Calculated properties

Within PBEsol ΔSCF on r2SCAN+rVV10 geometries, a surface Hf atom (bonded to 3 O and 3 F, and to Cl of the adsorbate; 2.1 Å below the adsorbate-free surface's top heavy atom) beside intact adsorbed TiCl4 on fluorinated m-HfO2(-111) slab with 18.3 F atoms per nm² of surface (at a coverage of 0.76/nm²) (remark: its lab check passed, but had no case like this; the surface is metastable, as it has a lower form; partly dissociated, with a bond stretched by over 18%; its calibration, in a metal, may not carry over; a bond of the surface opens; less sure for a transition metal in a compound) is found to have a Hf 4f7/2 binding energy (referenced to the vacuum level of the adsorbate-free surface, calibrated to one measured line) of 24.04 eV. Within r2SCAN+rVV10, the band of the bend of OH bonded to Si (mixed with the antisymmetric Si-O stretch of OH bonded to Si; the 3rd highest in wavenumber of 3 such; one mode per cell) at the reacting site before the step O-H* + (O)2Hf(NEtMe)2* → (O)3Hf(NEtMe)* + HNEtMe (earlier: Hf(NEtMe)4 binds at O-H and loses NEtMe as HNEtMe, then the grafted group loses NEtMe as HNEtMe to another O-H) on a-SiO2 with 4.1 surface OH sites per nm² (slab model with a cell area of 1.5 nm²) (remark: such values missed their lab check in r2SCAN+rVV10; one small patch, and a learned potential made the glass) is found to have a vibrational frequency in the harmonic approximation of 890 cm^-1 and a harmonic frequency ω of the deuterated analog (D for H) of 671 cm^-1. Within HSE06, the Cl_i–Se_Si pair in Si (charge 0, spin 1/2, about Cs symmetry, nucleus: Se with 3 Si at 2.41 to 2.47 Å and 1 Cl at 2.69 Å, part of the defect, 2.46 Å from the atom with the most spin) (remark: probably depends on the cell's size; sensitive to the k-mesh; the isotropic part lacks core polarization; in a test radical the isotropic part was over 25% off the all-electron value) is found to have a principal value of A(⁷⁷Se) with the smallest absolute value of 399 MHz, a ⁷⁷Se A-tensor principal component (middle by magnitude) of 401 MHz and a selenium-77 hyperfine interaction tensor eigenvalue with the largest absolute value of 476 MHz. the reaction Ir(C2H4)2(Cp)* → Ir(C2H4)2* + (Cp)* on Ir(111) precovered with 5.6 NH per nm² (periodic surface cell of 1.61 square nanometres) was studied in harmonic transition-state theory on r2SCAN+rVV10//rev-vdW-DF2 (remark: the same calculation in rev-vdW-DF2 missed its lab check on clean surfaces' barriers; counts from the reactant's rearranged layer; the search may have missed a lower arrangement of the layer; a lower path, on which other bonds change too, may exist; the saddle is mainly another motion than the bond's breaking; may be too fast, as any rise to the separated fragments isn't counted), where its base-10 logarithm of the reaction probability per incident gas molecule at 300 °C, if not blocked by the layer equals -11.9.